First-principles data

When the rearranged defect that began as H on Al's site in CuAl (space group C2/m) (begun on the 4i Al site whose nearest neighbor is Cu at 2.50 Å, cell with β = 125°) is calculated with r2SCAN meta-GGA (remark: not checked against measurements; a host atom left its site as it relaxed), the formation energy relative to the most stable H site in the extreme Cu-rich limit, where a native defect has zero formation energy is 0.73 eV, the formation energy relative to the most stable H site in the extreme Al-rich limit, where a native defect has zero formation energy is 1.39 eV and the ΔE_f relative to the most stable H site (midpoint chemical potentials) is 0.96 eV.